With HSE06 on r2SCAN+rVV10 geometries, we obtain for AbC AcB-stacked antiparallel bilayer PtS2 (P_⊥ = 4 GPa, sites bottom → top, anions uppercase) (remark: not checked against measurements) a ΔV (electrostatic potential averaged over atomic sites, top layer − bottom layer) of 153.2 mV.